We ran harmonic transition-state theory on RPBE//rev-vdW-DF2 on W(CH2)* dissociation to W* + CH2* over the Si-terminated tetragonal WSi2(112) slab and found that its log10 of the forward rate constant in s⁻¹ (200 °C) is -2.0, its log10 of the forward rate constant in s⁻¹ (300 °C) is 0.6 and its log10 of the forward rate constant in s⁻¹ (400 °C) is 2.5.
When F on O's site in amorphous InGaZnO4 (at an O site originally bonded to Zn at 1.97 Å, In at 2.06 Å, In at 2.20 Å, In at 2.21 Å, Fermi level at the conduction band minimum, against ½F2 and ½O2) is calculated with DFT-HSE06 (remark: a learned potential made the glass; not checked against measurements; one site in one model), the formation energy (charge +1) is -0.37 eV.
We ran DFT-HSE06 on Ti on Ga's site next to a vacancy of Ga in β-Ga2O3 (space group C2/m) (charge 0, spin 1, on the Ga site with 4 O at a mean 1.84 Å and the Ga site with 4 O at a mean 1.84 Å, about C2h symmetry, nucleus: Ti with 6 O at 1.96 to 1.97 Å, part of the defect, 3.71 Å from the atom with the most spin) (remark: transition-metal guests' couplings missed their lab check) and found that its isotropic ⁴⁷Ti hyperfine coupling a is 0.07 MHz and its axial ⁴⁷Ti hyperfine coupling b (A∥ = a + 2b) is -0.09 MHz.
When the reaction Ru(Me-amd)2* → Ru(Me-amd)* + Me-amd* on Ru(10-15) (Me-amd: N,N'-dimethylacetamidinate) is calculated with harmonic transition-state theory on rev-vdW-DF2 (remark: this method missed its lab check on barriers; the barrier may be too low, as DFT didn't follow the whole path; the barrier may be far too high, as the path may not begin at the reactant's lowest pose), the log10 of the forward rate constant in s⁻¹ (200 °C) is 9.8, the log10 of the forward rate constant in s⁻¹ (300 °C) is 10.4 and the log10 of the forward rate constant in s⁻¹ (400 °C) is 10.8.
We ran r2SCAN+rVV10 on rescaled rev-vdW-DF2 geometries on the O_Ni defect 1.7 Å beneath the Ni/Si-terminated (111) surface of NiSi (axes b < a < c, O relaxes off the site) (remark: the same calculation in rev-vdW-DF2 missed its lab check on pure metals; metastable, as the impurity lies lower away from the site) and found that its substitution energy (O taken from gaseous H2O minus H2, Ni returned to ferromagnetic solid Ni) is 0.95 eV.
We ran PBE0-D3(BJ) on gaseous Mo(OtBu)5 and found that its dipole moment is 1.94 D, its HOMO energy is -5.24 eV, its computed HOMO-LUMO gap is 3.40 eV, its zero-point energy is 1653.1 kJ/mol, its standard entropy at 298 K is 883 J/(mol K) and its harmonic wavenumber of the strongest infrared band is 972 cm-1.
When a neutral C atom on As's site in clean GaAs(111)B-(2×2) surface (1.66 nm² cell) is calculated with rev-vdW-DF2//r2SCAN+rVV10 (remark: r2SCAN+rVV10 missed its lab check), the segregation energy from the fifth atomic layer to an adatom's place (negative if favourable) is 0.72 eV, the segregation energy from the fifth atomic layer to the top atomic layer (a site that bears an adatom) (negative if favourable) is 0.11 eV, the segregation energy from the fifth atomic layer to the top atomic layer (a threefold site) (negative if favourable) is 0.59 eV and the segregation energy from the fifth atomic layer to the third atomic layer (negative if favourable) is -0.27 eV.
When an isolated neutral P–Sc atom pair (lowest electronic state found) is calculated with scalar-relativistic r2SCAN, the energy of the next electron configuration found above the lowest (0.8 Å apart) is 0.26 eV, the energy of the next electron configuration found above the lowest (0.9 Å apart) is 0.64 eV, the energy of the next electron configuration found above the lowest (1 Å apart) is 0.54 eV, the energy of the next electron configuration found above the lowest (1.1 Å apart) is 0.78 eV, the energy of the next electron configuration found above the lowest (1.2 Å apart) is 0.26 eV and the energy of the next electron configuration found above the lowest (1.3 Å apart) is 0.02 eV.